MnAu3 (I4/mmm) | MACE-MPA-0 (machine-learned potential) (remark: not the ground state) | Hill-averaged shear modulus G_H: 27.29 GPa | Hill Young's modulus E_H: 76.21 GPa | elastic constant C11: 143.7 GPa | elastic constant C12: 107.7 GPa | elastic constant C13: 112.7 GPa | elastic constant C33: 147.6 GPa
Ba3Tb2O5Cl2 (I4/mmm) | SevenNet-l3i5 (machine-learned potential) | Hill-averaged shear modulus G_H: 29.15 GPa | Hill Young's modulus E_H: 75.59 GPa | elastic constant C11: 122.7 GPa | elastic constant C12: 65.70 GPa | elastic constant C13: 31.45 GPa | elastic constant C33: 80.92 GPa